Simulation summary

| formula | space group | case | functional | remark | σ (uniaxial, tension positive) [GPa] |
|---|---|---|---|---|---|
| orthorhombic InSc6N7 | #71 | [010] axis strained by -4.5%, remaining dimensions unchanged | GGA-PBE | - | -21.01 |
| GeSi4C5 | I-4m2 | +2.4% uniaxial strain along [110], other dimensions held | GGA-PBEsol | - | 8.954 |
| orthorhombic Cu4AuPd3 | #25 | -2% strain applied along the [001] axis | GGA-PBEsol | doubtful | -3.655 |
| rubidium-intercalated graphite (RbC8) | - | +2.4% strain applied along the [010] axis | r²SCAN | - | 13.42 |
| SrPdZnGe2 | I-4m2 | +3% uniaxial strain along [100], other dimensions held | GGA-PBE | - | 3.278 |
| L11 CuNi | #166 | [1-100] axis strained by -2.4%, remaining dimensions unchanged | LDA | doubtful | -10.30 |